Within HSE06//r2SCAN+rVV10, the removal of one surface atom as SiBr2(g) on Si(111):H (one H per top Si atom) after 7.8 nm⁻² of the H is displaced by Br (1.15 nm² slab cell) (remark: not checked against measurements; an upper bound) is found to have a minimum removal energy over the sites sampled, any ligands coming from the surface of 5.38 eV.
The removal of one surface atom as CuBr(g) on clean Cu(100) surface after uptake of 7.9 Br atoms/nm² (1.01 nm² slab cell) was studied in rev-vdW-DF2//r2SCAN+rVV10 (remark: not checked against measurements; an upper bound), where its minimum removal energy over the sites sampled, any ligands coming from the surface equals 3.14 eV.
Within HSE06//r2SCAN+rVV10, the removal of one surface atom as HfCl4(g) on initially bare amorphous HfO2 slab with 2.5 O/nm² removed and 2 Cl added in place of each (1.20 nm² slab cell) (remark: not checked against measurements; a rebuilt layer, which a real surface needn't reach; an upper bound; one patch of a glass that a learned potential made) is found to have a minimum removal energy over the sites sampled, any ligands coming from the surface of 4.68 eV.